Calculated properties

AlN, O(N) center, net spin 0 μB at charge +1 and 1 μB at charge 0
functional: DFT-HSE06
remark: one charge is never the lowest (negative U); such values missed their lab check
Franck–Condon energy EFC in final charge state +1, from the ground-state geometry of initial charge state 0: 1.57 eV
SHR in charge state +1, from the geometry of charge state 0: 26
ħω_eff, charge state q = +1, along the +1/0 configuration coordinate: 55 meV
ħω_eff, charge state q = 0, along the +1/0 configuration coordinate: 51 meV
emission linewidth at 0 K for hole capture by the 0 charge state: 0.76 eV

beta-Ga2O3 (C2/m), C on O's site next to a vacancy of O, on the O site with 4 Ga neighbours at a mean 2.01 Å and the O site with 3 Ga neighbours at a mean 1.87 Å, net spin 0 μB at charge +2 and 1 μB at charge +1, in a metastable form at charge +1
functional: DFT-HSE06
remark: one charge is never the lowest (negative U); such values missed their lab check
Franck–Condon energy EFC in final charge state +2, from the ground-state geometry of initial charge state +1: 2.27 eV

ordered Ga0.875Al0.125As (F-43m, no. 216), Ru(Al) center, an ordered alloy
functional: DFT-HSE06
remark: unreliable, as a larger cell changes the relaxation energy greatly
reorganization energy for electron capture by the q = +1 defect: 0.16 eV
average vibrational quantum for electron capture by a centre of charge +1: 23 meV

ZnO, nearest-neighbor F(O)–V(Zn) pair, net spin 1 μB at charge 0 and 0 μB at charge -1
functional: DFT-r2SCAN
remark: such values missed their lab check
Franck–Condon energy EFC in final charge state 0, from the ground-state geometry of initial charge state -1: 0.26 eV
SHR in charge state 0, from the geometry of charge state -1: 4.9
ħω_eff, charge state q = 0, along the 0/-1 configuration coordinate: 26 meV
Franck–Condon energy EFC in final charge state -1, from the ground-state geometry of initial charge state 0: 0.28 eV
SHR in charge state -1, from the geometry of charge state 0: 5.3
ħω_eff, charge state q = -1, along the 0/-1 configuration coordinate: 30 meV

cubic Y2O3, Ca(Y) center, on the Y site with 6 O neighbours at a mean 2.28 Å, net spin 1 μB at charge 0 and 0 μB at charge -1
functional: HISS
remark: the same atoms are lower as another defect; from an extrapolated curve; such values missed their lab check
Franck–Condon energy EFC in final charge state 0, from the ground-state geometry of initial charge state -1: 1.30 eV
SHR in charge state 0, from the geometry of charge state -1: 36

ordered Hf0.5Zr0.5O2 (Pc, no. 7), nearest-neighbor V(O)–V(O) pair, on the O site with 2 Hf + 1 Zr neighbours at a mean 2.11 Å and the O site with 2 Hf + 2 Zr neighbours at a mean 2.19 Å, net spin 1 μB at charge -1 and 0 μB at charge -2, in a metastable form at charge -1
functional: DD-r2SCAN
remark: one charge is never the lowest (negative U); such values missed their lab check
Franck–Condon energy EFC in final charge state -1, from the ground-state geometry of initial charge state -2: 0.75 eV
SHR in charge state -1, from the geometry of charge state -2: 27
ħω_eff, charge state q = -1, along the -1/-2 configuration coordinate: 19 meV
Franck–Condon energy EFC in final charge state -2, from the ground-state geometry of initial charge state -1: 0.76 eV
SHR in charge state -2, from the geometry of charge state -1: 28
ħω_eff, charge state q = -2, along the -1/-2 configuration coordinate: 19 meV

Si, Si(i) center, net spin 0 μB at charge +2 and 1 μB at charge +1
functional: HISS
remark: one charge is never the lowest (negative U); such values missed their lab check
Franck–Condon energy EFC in final charge state +2, from the ground-state geometry of initial charge state +1: 0.43 eV
SHR in charge state +2, from the geometry of charge state +1: 22
ħω_eff, charge state q = +2, along the +2/+1 configuration coordinate: 19 meV
ħω_eff, charge state q = +1, along the +2/+1 configuration coordinate: 20 meV
emission linewidth at 0 K for hole capture by the +1 charge state: 0.21 eV

anatase TiO2 (I41/amd), Co on Ti's site, net spin 2 μB at charge +1 and 1 μB at charge 0
functional: DD-r2SCAN
remark: the same atoms are lower as another defect; a lower electronic state was found; such values missed their lab check
Franck–Condon energy EFC in final charge state +1, from the ground-state geometry of initial charge state 0: 0.97 eV
SHR in charge state +1, from the geometry of charge state 0: 24
ħω_eff, charge state q = +1, along the +1/0 configuration coordinate: 34 meV
Franck–Condon energy EFC in final charge state 0, from the ground-state geometry of initial charge state +1: 1.28 eV
SHR in charge state 0, from the geometry of charge state +1: 25
ħω_eff, charge state q = 0, along the +1/0 configuration coordinate: 45 meV

β-SiC, Ag(Si) center, net spin 3 μB at charge 0 and 2 μB at charge -1
functional: HISS
remark: the spin is unsure; such values missed their lab check
Franck–Condon energy EFC in final charge state 0, from the ground-state geometry of initial charge state -1: 0.28 eV
SHR in charge state 0, from the geometry of charge state -1: 4.4
ħω_eff, charge state q = 0, along the 0/-1 configuration coordinate: 53 meV
Franck–Condon energy EFC in final charge state -1, from the ground-state geometry of initial charge state 0: 0.29 eV
SHR in charge state -1, from the geometry of charge state 0: 4.4
ħω_eff, charge state q = -1, along the 0/-1 configuration coordinate: 56 meV

c-In2O3, Cd(In) center, on the In site with 6 O neighbours at a mean 2.19 Å, net spin 2 μB at charge +1 and 1 μB at charge 0
functional: DFT-HSE06
remark: the same atoms are lower as another defect; such values missed their lab check
Franck–Condon energy EFC in final charge state +1, from the ground-state geometry of initial charge state 0: 0.54 eV
SHR in charge state +1, from the geometry of charge state 0: 18
ħω_eff, charge state q = +1, along the +1/0 configuration coordinate: 22 meV
Franck–Condon energy EFC in final charge state 0, from the ground-state geometry of initial charge state +1: 0.74 eV
SHR in charge state 0, from the geometry of charge state +1: 23
ħω_eff, charge state q = 0, along the +1/0 configuration coordinate: 26 meV

monoclinic HfO2, nearest-neighbor C(O)–V(O) pair, on the O site with 4 Hf neighbours at a mean 2.20 Å and the O site with 4 Hf neighbours at a mean 2.20 Å, net spin 1 μB at charge -1 and 0 μB at charge -2, in a metastable form at charge -1
functional: DFT-HSE06
remark: such values missed their lab check
Franck–Condon energy EFC in final charge state -1, from the ground-state geometry of initial charge state -2: 0.91 eV
SHR in charge state -1, from the geometry of charge state -2: 27
ħω_eff, charge state q = -1, along the -1/-2 configuration coordinate: 26 meV
Franck–Condon energy EFC in final charge state -2, from the ground-state geometry of initial charge state -1: 0.88 eV
SHR in charge state -2, from the geometry of charge state -1: 26
ħω_eff, charge state q = -2, along the -1/-2 configuration coordinate: 26 meV

corundum (Al2O3), Re(Al) center, net spin 1 μB at charge +3 and 2 μB at charge +2
functional: DD-r2SCAN
remark: such values missed their lab check
Franck–Condon energy EFC in final charge state +3, from the ground-state geometry of initial charge state +2: 1.22 eV
SHR in charge state +3, from the geometry of charge state +2: 15
ħω_eff, charge state q = +3, along the +3/+2 configuration coordinate: 73 meV
Franck–Condon energy EFC in final charge state +2, from the ground-state geometry of initial charge state +3: 1.25 eV
SHR in charge state +2, from the geometry of charge state +3: 16
ħω_eff, charge state q = +2, along the +3/+2 configuration coordinate: 72 meV